{"compound": "zinc- and titanium-codoped wurtzite Al0.67Sc0.33N, with 2.08% and 2.08% of cation sites occupied, respectively", "system": "stress-free, one quasi-random Al30Sc16TiZnN48 cell", "method": "r2SCAN+rVV10", "density [g/cm³]": 3.463, "effective polar phonon frequency (perpendicular to c) [cm-1]": 608, "effective polar phonon frequency (along c) [cm-1]": 480}
{"compound": "missing O atom near the interface of amorphous HfO2 with amorphous In3GaZn2O8", "system": "6.3 Å into the amorphous In3GaZn2O8 from interface 2, total charge 0, reaction: the O vacancy + H2 → 2 H on its cations", "method": "r2SCAN", "remark": "one path at one site in one model; may include a change elsewhere in the stack; not checked against measurements", "energy of the initial state relative to the neutral site alone and H2 in the gas [eV]": 0.36, "energy of the transition state relative to the neutral site alone and H2 in the gas [eV]": 1.03, "energy of the final state relative to the neutral site alone and H2 in the gas [eV]": 0.01}
{"compound": "bilayer of a-HfO2 on top of a-Al2O3", "system": "O atom (bonded to 3 Hf at 2.05 to 2.14 Å; 3.8 Å from the defect's centre; 4.1 Å into the amorphous HfO2 from the interface) at interstitial H (charge -1; 4.2 Å into the amorphous HfO2 from the interface) in a stack", "method": "PBEsol ΔSCF on HSE06 geometries", "remark": "atoms' shifts narrowly missed their lab check; one small model of the interface; includes a wider rearrangement of the stack", "core-level O 1s binding-energy shift (relative to the mean line inside the amorphous HfO2 without the defect) [eV]": -0.41, "initial-state part of the O 1s shift (relative to the mean line inside the amorphous HfO2 without the defect) [eV]": -0.43, "final-state (screening) part of the O 1s shift (relative to the mean line inside the amorphous HfO2 without the defect) [eV]": 0.02}
{"compound": "Mo(110)-(2×1) with 0.5 ML of O in threefold hollow sites", "system": "surface Mo atom (bonded to H, O and 10 Mo, and to O of the adsorbate; 1.1 Å below the adsorbate-free surface's top heavy atom) beside reacted CF3COOH (split into C2F3O2 (on Mo) and H (on Mo)), coverage 0.89 per nm²", "method": "RPBE ΔSCF on r2SCAN+rVV10 geometries", "remark": "its lab check passed, but had no case like this; other products may be lower", "core-level Mo 3d5/2 binding energy (from the Fermi level, calibrated to one measured line) [eV]": 228.17, "core-level Mo 3d5/2 binding-energy shift (relative to the substrate's own line) [eV]": 0.28}
{"compound": "m-ZrO2(-111) hydroxylated with 4.5 bridging OH nm⁻²", "system": "reaction [C4H10O3P]H* + MoO2Cl2 → [C4H10O3P]MoOCl2(OH)* at a full inhibitor layer of butylphosphonic acid (bound by BuPO3H2 + OH* → PC4H10O3* + H2O; 4.5 per nm²), less one molecule per cell,, 1.33 nm² cell, gas at 10 Pa", "method": "transition-state theory on rev-vdW-DF2//r2SCAN+rVV10", "remark": "not checked against measurements; a chelated product may be lower; an unconfirmed saddle; the product can fall back, so it assumes a further step that takes 1 s; the reference layer relaxed to a lower form; with estimated vibrations", "log10 of the net rate per site in s⁻¹, ignoring competing reactions (250 °C)": -14.4, "log10 of the net rate per site in s⁻¹, ignoring competing reactions (400 °C)": -14.5, "log10 of the net rate per site in s⁻¹, ignoring competing reactions (550 °C)": -14.5}
{"compound": "Al(CH3CH(CH2)CH3)2Cp adsorbed on the Al/Ir-terminated IrAl(110) surface", "method": "detailed balance with unit sticking on r2SCAN+rVV10//rev-vdW-DF2", "remark": "the same calculation in rev-vdW-DF2 missed its lab check on binding energies", "log10 of the desorption rate constant in s⁻¹ (200 °C)": -19.9, "log10 of the desorption rate constant in s⁻¹ (300 °C)": -12.7, "log10 of the desorption rate constant in s⁻¹ (400 °C)": -7.6}
{"compound": "yttrium- and germanium-doped HfO2 in the nonpolar Pbcn o-phase (12.5% and 6.25% of cation sites, respectively) with a compensating oxygen deficiency of 3.12% of the O sites", "system": "stress-free, one quasi-random Hf26Y4Ge2O62 cell", "method": "r2SCAN+rVV10", "remark": "not checked against measurements", "energy relative to the polar Pca21 phase [meV per formula unit]": 113.0}
{"compound": "a free-standing (001) film of 6 cation layers cut from polar orthorhombic (Pca21) HfO2", "system": "polar axis c, with 3 H2O taken up on each face per 26 Å² cell, faces named by its polarization as cut", "method": "r2SCAN on r2SCAN+rVV10 geometries", "remark": "not checked against measurements; the film left that phase as it relaxed, and what it became depends on the search", "excess energy per surface area (mean of both faces, relative to the crystal and free H2O at 0 K) [J/m²]": -0.406, "energy relative to the bulk monoclinic (P21/c) phase and free H2O at 0 K [meV per cation]": -49.1}
{"compound": "gas-phase dissociation GaMe2(NMe3) → GaMe2 + NMe3", "method": "PBE0-D3(BJ)//ωB97X-D3(BJ)", "remark": "not checked against measurements", "bond dissociation energy at 0 K [eV]": 0.71}
{"compound": "splitting of Al(CH3)Cl2* into co-products AlCl2* and CH3* on the (111) face of nickel", "method": "rev-vdW-DF2", "remark": "this method puts whole depositions too far uphill; a bond is so stretched that an adsorbate may be little more than its pieces", "reaction energy (each species adsorbed separately) [eV]": -0.08}
{"compound": "gaseous POCl3", "system": "name: phosphoryl chloride", "method": "binary-encounter-Bethe (BEB) theory on Hartree-Fock orbitals with an ωB97M-V threshold", "remark": "not checked against measurements", "total electron-impact ionization cross section at 12 eV [Å²]": 0.0374, "total electron-impact ionization cross section at 15 eV [Å²]": 0.775, "total electron-impact ionization cross section at 20 eV [Å²]": 3.39, "total electron-impact ionization cross section at 30 eV [Å²]": 7.50, "total electron-impact ionization cross section at 50 eV [Å²]": 11.2, "total electron-impact ionization cross section at 70 eV [Å²]": 12.1}
{"compound": "interstitial F in amorphous In-Ga-Zn oxide (In:Ga:Zn = 3:2:1)", "system": "at a site where it rests at charge -1 as a fluoride ion, with F bonded to Ga at 2.04 Å, Zn at 2.22 Å, In at 2.26 Å, Fermi level at the conduction band minimum, against ½F2", "method": "r2SCAN", "remark": "a learned potential made the glass; not checked against measurements; one site in one model", "formation energy (charge -1) [eV]": -3.15}
{"compound": "gaseous VS2", "system": "name: vanadium disulfide", "method": "ωB97M-V without VV10//ωB97X-D3(BJ)", "dipole moment [D]": 4.76}
{"compound": "layered hexagonal (held flat) Al0.67Sc0.33N with Ga on 16.7% of the cation sites", "system": "clamped to the wurtzite phase's (0001) plane at -3% biaxial strain, one quasi-random Al24Sc16Ga8N48 cell", "method": "r2SCAN", "remark": "not checked against measurements", "energy relative to the wurtzite film [meV per formula unit]": 497.5}
{"compound": "H/Ge(001)-(2×1) (fully covered apart from the reacting sites)", "system": "band of the Ge-H stretch of GeH bonded to two Ge (one mode per cell) at the reacting site after the step GeH3* → GeH* + H2(g) (at the two atoms of one dimer (Ge-GeH3 and Ge-H)), 2.6 nm² cell", "method": "rev-vdW-DF2", "remark": "the product may have lower forms", "harmonic wavenumber [cm-1]": 1710}
{"compound": "N_O in amorphous In-Zn oxide (In:Zn = 1:1)", "system": "at an O site originally bonded to Zn at 1.93 Å, Zn at 1.95 Å, In at 2.05 Å, Zn at 2.18 Å", "method": "r2SCAN", "remark": "a learned potential made the glass; not checked against measurements, and a related check on crystals missed; a single hole may be bound too weakly; one site in one model", "transition level below conduction band (+1/0) [eV]": 0.48, "transition level above valence band (+1/0) [eV]": 0.41}
{"compound": "bond scission in Ta(HI)(NH)I2* to give Ta(NH)I2* and HI* on the N-terminated ε-TaN(10-11) slab", "method": "r2SCAN+rVV10//rev-vdW-DF2", "remark": "the same calculation in rev-vdW-DF2 missed its lab check; only an estimate, as no saddle converged", "activation barrier from the adsorbed reactant [eV]": 0.11}
{"compound": "polar orthorhombic (Pca21) ZrO2 with Si on 6.25% of the cation sites", "system": "stress-free, one quasi-random Zr30Si2O64 cell", "method": "r2SCAN+rVV10", "density [g/cm³]": 5.844, "effective polar phonon frequency [cm-1]": 292}
{"compound": "TiN (titanium(III) nitride)", "space_group": "Fm-3m", "system": "free-standing [110] nanowire (d = 0.75 nm), 14 atoms per repeat, as Ti7N7", "method": "RPBE on rescaled r2SCAN geometries", "remark": "not checked against measurements", "excess energy over the bulk crystal (0 K) [eV/atom]": 0.734, "excess energy per nominal surface area (0 K) [J/m²]": 2.28}
{"compound": "bare NiSi (010) substrate (Pnma axes, b < a, c)", "system": "C atom (bonded to 3 H and N) of intact adsorbed HNEtMe, coverage 0.89 per nm²", "method": "r2SCAN ΔSCF on r2SCAN+rVV10 geometries", "remark": "not checked against measurements; the thin slab distorts; the surface is metastable, as it has a lower form", "core-level C 1s binding-energy shift (relative to C bonded to 3 H and N in gaseous HNEtMe, after adding the adsorbate-free surface's work function) [eV]": -0.16, "initial-state part of the C 1s shift (relative to C bonded to 3 H and N in gaseous HNEtMe, after adding the adsorbate-free surface's work function) [eV]": 2.12, "final-state (screening) part of the C 1s shift (relative to C bonded to 3 H and N in gaseous HNEtMe, after adding the adsorbate-free surface's work function) [eV]": -2.28}
{"compound": "an O vacancy in amorphous Ga2O3", "system": "mean over sites", "method": "HSE06", "remark": "a learned potential made the glass; probably too shallow; leaves out levels buried in the valence band, so may be too shallow", "filled Kohn-Sham defect level relative to the conduction band minimum (charge 0) [eV]": -2.47}
{"compound": "gas-phase reaction BiEt3 + H2O → BiEt2(OH) + C2H6", "method": "PBE0-D3(BJ)", "remark": "not checked against measurements", "reaction enthalpy at 298 K [kJ/mol]": -30.9, "reaction entropy at 298 K and 1 bar [J/(mol K)]": 17}
{"compound": "gaseous As(NCO)3", "system": "name: tris(isocyanato)arsine", "method": "B2GP-PLYP-D3(BJ)//ωB97X-D3(BJ)", "remark": "not checked against measurements", "vertical ionization energy [eV]": 10.53, "adiabatic ionization energy [eV]": 9.90, "adiabatic electron affinity [eV]": 1.67, "anion vertical detachment energy [eV]": 3.83}
{"compound": "*IrCl(CO)2 → *Ir(CO)2 + *Cl over Ir(111)", "method": "r2SCAN+rVV10//rev-vdW-DF2", "remark": "this method puts whole depositions too far uphill", "reaction energy (each species adsorbed separately) [eV]": 0.13}